Computed values

Q: What does LDA give for LuAcO3 [Imma]?
A: The ρ is 10.21 g cm⁻³.

Q: What does r2SCAN+rVV10 give for K2LiCrF6 [Fm-3m]?
A: The ρ is 3.40 g cm⁻³, the energy relative to competing phases is -61 meV atom⁻¹ and the atomisation energy per atom is 4.49 eV atom⁻¹.

Task: estimate the PBE result for CaFe2Os2B4 [P-4].
Answer: ρ 9.12 g cm⁻³, atomisation energy per atom 6.28 eV atom⁻¹ and total density of states (TDOS) at E_F 0.30 per eV per atom

Q: What does r2SCAN give for NaMgSc3F12 [P3]?
A: The ρ is 3.77 g cm⁻³ and the atomisation energy per atom is 5.46 eV atom⁻¹.

Q: What does r2SCAN+U+rVV10 give for Mn4NCl5 [R3]?
A: The ρ is 3.35 g cm⁻³.

Q: What does r2SCAN give for RbTlO2 [R-3m]?
A: The ρ is 7.93 g cm⁻³, the energy relative to competing phases is -64 meV atom⁻¹ and the atomisation energy per atom is 3.23 eV atom⁻¹.

Task: estimate the r2SCAN result for LaYSb [I4/mmm] (no spin).
Answer: ρ 6.17 g cm⁻³, atomisation energy per atom 4.54 eV atom⁻¹ and total density of states (TDOS) at E_F 1.39 per eV per atom

Q: What does r2SCAN give for NaFe(TeO3)2 [P21/c]?
A: The ρ is 5.39 g cm⁻³ and the atomisation energy per atom is 4.10 eV atom⁻¹.

Q: What does r2SCAN+rVV10 give for CsTaB2O6 [Cm]?
A: The ρ is 4.94 g cm⁻³, the energy relative to competing phases is -18 meV atom⁻¹ and the atomisation energy per atom is 6.70 eV atom⁻¹.

Task: estimate the r2SCAN+rVV10 result for NaScS2 [R-3m].
Answer: ρ 2.76 g cm⁻³, energy relative to competing phases -174 meV atom⁻¹ and atomisation energy per atom 4.91 eV atom⁻¹

Task: estimate the r2SCAN result for V3Cr2OsSi2 [C2].
Answer: ρ 8.44 g cm⁻³ and atomisation energy per atom 5.26 eV atom⁻¹

Task: estimate the r2SCAN result for Lu2Co3Si [P63/mmc] (no spin).
Answer: ρ 10.78 g cm⁻³, atomisation energy per atom 4.97 eV atom⁻¹ and total density of states (TDOS) at E_F 0.746 per eV per atom

Q: What does r2SCAN give for Ti5Ge3 [P6_3/mcm]?
A: The ρ is 5.92 g cm⁻³, the atomisation energy per atom is 5.13 eV atom⁻¹ and the total density of states (TDOS) at E_F is 0.55 per eV per atom.

Task: estimate the r2SCAN result for Ta2V3Os3 [Pm].
Answer: ρ 15.19 g cm⁻³, energy relative to competing phases 36 meV atom⁻¹, atomisation energy per atom 7.12 eV atom⁻¹ and total density of states (TDOS) at E_F 0.54 per eV per atom

Task: estimate the PBE result for Na2Mo2O7 [P-31m].
Answer: ρ 2.71 g cm⁻³, energy relative to competing phases -32 meV atom⁻¹ and atomisation energy per atom 5.40 eV atom⁻¹
Measurements on Na2Mo2O7 (orthorhombic, Cmce) find a density of 3.53 g/cm³.

Q: What does PBE give for V2FeB6 [P6/mmm]?
A: The ρ is 5.36 g cm⁻³, the energy relative to competing phases is 63 meV atom⁻¹, the atomisation energy per atom is 6.44 eV atom⁻¹ and the total density of states (TDOS) at E_F is 0.46 per eV per atom.

Task: estimate the r2SCAN+rVV10 result for Ag5Fe3Ga2S10 [Pm].
Answer: ρ 4.67 g cm⁻³, energy relative to competing phases 25 meV atom⁻¹ and atomisation energy per atom 3.85 eV atom⁻¹

Q: What does r2SCAN+rVV10 give for YCuOSe [R-3m]?
A: The ρ is 6.23 g cm⁻³ and the atomisation energy per atom is 5.69 eV atom⁻¹.

Q: What does r2SCAN give for RbAuS2 [P4/mbm]?
A: The ρ is 5.36 g cm⁻³ and the atomisation energy per atom is 3.23 eV atom⁻¹.

Task: estimate the r2SCAN result for TlAtF6 [P3m1].
Answer: ρ 5.24 g cm⁻³ and energy relative to competing phases 10 meV atom⁻¹

Q: What does r2SCAN+D4 give for monoclinic arsenic triselenide?
A: The ρ is 4.83 g cm⁻³ and the energy relative to competing phases is -32 meV atom⁻¹.
In the lab, it shows a density of 4.85 g/cm³ (monoclinic, single crystal, 293 K).

Task: estimate the r2SCAN result for LuAuAl [Pnma].
Answer: ρ 11.20 g cm⁻³, energy relative to competing phases -76 meV atom⁻¹, atomisation energy per atom 4.62 eV atom⁻¹ and total density of states (TDOS) at E_F 0.46 per eV per atom

Task: estimate the r2SCAN result for KCmPd6 [Fm-3m].
Answer: ρ 10.77 g cm⁻³, energy relative to competing phases 189 meV atom⁻¹, atomisation energy per atom 3.90 eV atom⁻¹ and total density of states (TDOS) at E_F 0.74 per eV per atom

Task: estimate the r2SCAN result for Na2MoO4 [Pc].
Answer: ρ 2.63 g cm⁻³ and atomisation energy per atom 4.90 eV atom⁻¹
Measurements on Na2MoO4 (cubic, H1_1 type, Fd-3m) find a density of 3.6 g/cm³.

Q: What does r2SCAN+rVV10 give for RbAlMoI7 [P2_1]?
A: The ρ is 4.49 g cm⁻³, the energy relative to competing phases is 31 meV atom⁻¹ and the atomisation energy per atom is 2.87 eV atom⁻¹.

Task: estimate the r2SCAN+rVV10 result for AgP3 [I-42d].
Answer: ρ 4.33 g cm⁻³, energy relative to competing phases 134 meV atom⁻¹ and atomisation energy per atom 3.36 eV atom⁻¹
As measured, AgP3 (phase not stated) has a density of 3.881 g/cm³.

Task: estimate the PBE result for SrBiO2Br [Cmcm].
Answer: ρ 6.14 g cm⁻³, energy relative to competing phases -96 meV atom⁻¹ and atomisation energy per atom 4.29 eV atom⁻¹

Q: What does r2SCAN+rVV10 give for thallium iodide (TlI) [I4_1/a]?
A: The ρ is 7.27 g cm⁻³, the energy relative to competing phases is 36 meV atom⁻¹ and the atomisation energy per atom is 2.59 eV atom⁻¹.
In experiments on TlI (Cmcm), the cohesive energy is 425 kJ/mol (heats of formation). In experiments on TlI (phase not stated), the density is 7.1 g/cm³ (one of two forms listed, form not named).

Task: estimate the PBE result for KInS2 [I-42d].
Answer: ρ 2.99 g cm⁻³, energy relative to competing phases 26 meV atom⁻¹ and atomisation energy per atom 3.26 eV atom⁻¹

Task: estimate the r2SCAN result for Ni2AuSn2Sb2 [R-3m].
Answer: ρ 9.32 g cm⁻³, energy relative to competing phases 60 meV atom⁻¹, atomisation energy per atom 3.61 eV atom⁻¹ and total density of states (TDOS) at E_F 0.44 per eV per atom

Q: What does r2SCAN give for K2Pt [Fm-3m]?
A: The ρ is 4.22 g cm⁻³ and the atomisation energy per atom is 2.49 eV atom⁻¹.

Task: estimate the r2SCAN+rVV10 result for europium oxyhydroxide (EuO(OH)) [R3m].
Answer: ρ 5.75 g cm⁻³, energy relative to competing phases 106 meV atom⁻¹ and atomisation energy per atom 4.97 eV atom⁻¹